We ran PBE+D3(BJ) on hexagonal MoWSe4 (P-6m2, #187) and found that its shear modulus (Hill average) is 43.52 GPa, its Young's modulus (Hill average) is 104.0 GPa, its elastic constant C11 is 193.2 GPa, its elastic constant C12 is 39.21 GPa, its elastic constant C13 is 13.44 GPa and its elastic constant C33 is 67.13 GPa.

When HfZr2Se6 (P-31m) is calculated with rev-vdW-DF2 (remark: doubtful: it includes the strain energy of another functional's geometry), the energy of formation is -1.36 eV per atom.